Calculated properties

Q: What does MS2 give for L10 PdMn (P4/mmm) (remark: doubtful: it includes the strain energy of another functional's geometry)?
A: The enthalpy of formation is -0.36 eV atom⁻¹.

Q: What does GGA-PBEsol give for orthorhombic Cu₂NiRu (Pmm2)?
A: The DOS near EF (about ±0.2 eV) is 1.104 states/eV per atom and the ⟨vF⟩ is 2.255 10⁵ m/s.

Q: What does GGA-PBE give for monoclinic Nb₄Ti₄C₅ (Cm)?
A: The enthalpy of formation is -0.71 eV atom⁻¹.

Task: estimate the GGA-PBEsol result for cubic Pb₃CdCs₄Br₁₂ (Im3̄m) (+2.4% biaxial strain in the (001) plane, other dimensions held).
Answer: calculated Eg 1.45 eV

Task: estimate the r²SCAN result for hexagonal LiCsS (P6₃/mmc).
Answer: bulk modulus 26 GPa

Task: estimate the PET-OMat-S (machine-learned potential) result for orthorhombic Al₇Ru₂Nb₃ (Fmmm) (remark: without LO-TO splitting).
Answer: highest phonon wavenumber at q = 0 (without LO–TO splitting) 358 cm^-1

Q: What does PBE+D3(BJ) give for hexagonal In₂ZnS₄ (P6₃mc) (remark: without LO-TO splitting)?
A: The highest phonon wavenumber at q = 0 (without LO–TO splitting) is 370 cm^-1.

Q: What does r2SCAN+rVV10 give for Mn2Fe2PtNi5 (P4mm) (+0.5% uniaxial strain along [001])?
A: The DOS near EF (about ±0.2 eV) is 0.742 states/eV per atom, the spin polarization ratio near the Fermi energy is -61.11 % and the maximum local spin moment is 3.658 μ_B.

Q: What does GGA-PBE give for a two-dimensional crystal of Sb₂SeTe₂ (+0.5% biaxial strain in its plane) (remark: without LO-TO splitting)?
A: The highest phonon wavenumber at q = 0 (without LO–TO splitting) is 176 cm^-1.

Q: What does PBE0@PBE give for orthorhombic Zr₂SrPbO₆ (Cmmm)?
A: The calculated lowest direct bandgap is 5.039 eV.

Q: What does PET-OMat-S (machine-learned potential) give for tetragonal MoHfO₅ (I4mm) (at 2.5 GPa)?
A: The V/N is 19.0 Å³/atom.

Q: What does MACE-MPA-0 (machine-learned potential) give for rhombohedral Ga₂In₃Sb₄As (R3m)?
A: The V/N is 32.4 Å³/atom.

Q: What does GGA-PBEsol give for monoclinic ZnHg₄CdTe₆ (Cm) (remark: doubtful)?
A: The Voigt–Reuss–Hill shear modulus is 13.73 GPa, the Hill-averaged Young's modulus is 37.22 GPa, the ν_VRH is 0.356, the polycrystalline longitudinal sound velocity is 2.903 km/s, the transverse elastic wave velocity in the polycrystal is 1.374 km/s and the θD from elastic constants is 143.2 K.

Q: What does GLLB-SC give for Si3Ge3N8 (R3)?
A: The calculated Eg is 4.84 eV.

Task: estimate the rSCAN result for tetragonal SnMnIn₂Te₄ (I4̄2m) (+1.6% biaxial strain in the (001) plane).
Answer: calculated Eg 0.00 eV

Q: What does rigid-ion Morse (force field) give for TiSiO4 (F-43m) (+1.2% shear strain between [110] and [001])?
A: The strain energy is 0.475 meV per atom and the τ_shear is 0.630 GPa.